First-principles data

[r²SCAN] CdTe (F-43m) with Cu replacing 6.25% of the Cd atoms (9.0×10²⁰ cm⁻³), periodic array of neutral dopants, at the undoped r2SCAN+rVV10 lattice, no spin-orbit coupling (remark: not checked against measurements): unfolded-band spectral weight at kF = 66 %, proportion of the band's wavefunction weight on Cu sites at E = EF = 21 %, replaced-atom character of the undoped band at the Fermi surface = 1.0 %
[HSE06 on r2SCAN geometries] Si3Ge (P-4m2) with a substitutional Te concentration of 3.8×10²⁰/cm³ (3.12% of Ge lattice sites), ordered alloy, periodic array of neutral dopants, at the undoped r2SCAN lattice, no spin-orbit coupling (remark: not checked against measurements): unfolded-band spectral weight at kF = 62 %, proportion of the band's wavefunction weight on Te sites at E = EF = 9.3 %, replaced-atom character of the undoped band at the Fermi surface = 1.1 %
[HSE06 on r2SCAN geometries] ZnSe (F-43m) at 6.25% As occupancy of the Se site (1.4×10²¹ As atoms per cm³), periodic array of neutral dopants, at the undoped r2SCAN lattice, no spin-orbit coupling (remark: not checked against measurements): unfolded-band spectral weight at kF = 60 %, proportion of the band's wavefunction weight on As sites at E = EF = 20 %, replaced-atom character of the undoped band at the Fermi surface = 5.0 %
[TASK on r2SCAN geometries] BAs (F-43m) at 3.12% Cd occupancy of the B site (1.1×10²¹ Cd atoms per cm³), periodic array of neutral dopants, at the undoped r2SCAN lattice, no spin-orbit coupling (remark: not checked against measurements): unfolded-band spectral weight at kF = 57 %, proportion of the band's wavefunction weight on Cd sites at E = EF = 10 %, replaced-atom character of the undoped band at the Fermi surface = 1.3 %
[HSE06 on r2SCAN geometries] cubic BN (F-43m) doped with C on 3.12% of the N sites (2.7×10²¹ cm⁻³), periodic array of neutral dopants, at the undoped r2SCAN lattice, site symmetry -43m, no spin-orbit coupling (remark: not checked against measurements; another form is close in energy, and other methods may prefer it): unfolded-band spectral weight at kF = 70 %, proportion of the band's wavefunction weight on C sites at E = EF = 14 %, replaced-atom character of the undoped band at the Fermi surface = 2.6 %